- In2Al2PAs3 in P-4m2: PBEsol+D3(BJ)-ATM (remark: without LO-TO splitting) top zone-centre optical mode 375 cm^-1
- Mo3S3Se2Te in P3m1: PET-OMAD-S+D3(BJ) (machine-learned potential) (remark: without LO-TO splitting) top zone-centre optical mode 442 cm^-1